Simulation summary

Formula & Symmetry & Case & Method & Remark & Result \\
\hline
Mo & Im-3m & free-standing 0.67 nm thick (110) film, 3 atomic layers, with 7.1 N atoms/nm² adsorbed in an ordered layer on the top face & PBEsol on rescaled r2SCAN geometries & - & DOS at EF per conductor atom 0.755 states/(eV atom) \\
Al1 Pt1 & P213, no. 198 & free-standing (100) nanofilm (thickness 1.71 nm), 14 atomic layers, both faces Al/Pt-terminated and cut 0.92 Å above the next Al/Pt layer & PBEsol on rescaled r2SCAN geometries & - & g(EF), electronic density of states per atom at the Fermi level 0.167 states/(eV atom) \\
TaN (tantalum nitride) & P-6m2, no. 187 & randomly distributed substitutional C on N sites, 2.9 per 100 lattice sites, or 6% of the N sites & DFT (PBEsol) & - & g(EF), electronic density of states per atom at the Fermi level 0.19 states/(eV atom) \\
RuAl (ruthenium aluminide) & Pm-3m, no. 221 & free-standing (110) nanofilm (thickness 2.95 nm), 14 atomic layers, with 7.9 F atoms/nm² adsorbed in an ordered layer on the top face & r2SCAN meta-GGA & magnetic here, unlike the bulk, perhaps spuriously; functionals differ widely on its moments & DOS at EF per conductor atom 0.779 states/(eV atom) \\
Ag (silver) & Fm-3m, no. 225 & free-standing (110) nanofilm (thickness 0.44 nm), 3 atomic layers & PBEsol on rescaled r2SCAN geometries & - & g(EF), electronic density of states per atom at the Fermi level 0.298 states/(eV atom) \\
RhAl (rhodium aluminide) & Pm-3m, no. 221 & free-standing (110) nanofilm (thickness 0.42 nm), 2 atomic layers & PBEsol + non-self-consistent spin-orbit coupling on rescaled r2SCAN geometries & - & g(EF), electronic density of states per atom at the Fermi level 0.538 states/(eV atom) \\
MoSi2 (molybdenum disilicide) & I4/mmm, no. 139 & randomly distributed substitutional B on Si sites, 3.2 per 100 lattice sites, or 5% of the Si sites & r2SCAN on PBEsol geometries & - & g(EF), electronic density of states per atom at the Fermi level 0.12 states/(eV atom) \\
RuSi (ruthenium monosilicide) & Pm-3m, no. 221 & random vacancies on the Si sublattice, 2.8 per 100 lattice sites, or 6% of the Si sites & DFT (PBEsol) & - & g(EF), electronic density of states per atom at the Fermi level 0.21 states/(eV atom) \\
NiSi2 (nickel disilicide) & Fm-3m, no. 225 & free-standing (111) nanofilm (thickness 0.62 nm), 6 atomic layers, both faces Si-terminated and cut 0.78 Å above the next Ni layer, with 8 Cl atoms/nm² adsorbed in an ordered layer on the top face & r2SCAN meta-GGA & - & DOS at EF per conductor atom 0.528 states/(eV atom) \\
NiSi (nickel monosilicide) & Pnma, no. 62 & random vacancies on the Ni sublattice, 3.1 per 100 lattice sites, or 6% of the Ni sites & r2SCAN on PBEsol geometries & - & g(EF), electronic density of states per atom at the Fermi level 0.25 states/(eV atom) \\
TaSi2 (tantalum disilicide) & P6222, no. 180 & site-exchange disorder, long-range order parameter 0.50, where 1 is ordered and 0 random & r2SCAN on PBEsol geometries & the lattice partly rebuilt itself on relaxing; a cell changed shape, which a film might not allow & g(EF), electronic density of states per atom at the Fermi level 0.38 states/(eV atom); energy per atom relative to the perfect crystal 0.395 eV per atom \\
Au (gold) & Fm-3m, no. 225 & free-standing (111) nanofilm (thickness 3.1 nm), 13 atomic layers & PBEsol on rescaled r2SCAN geometries & - & g(EF), electronic density of states per atom at the Fermi level 0.294 states/(eV atom) \\